AuYSe2 (#166) was studied in SCAN+rVV10, where its theoretical smallest direct gap equals 2.546 eV.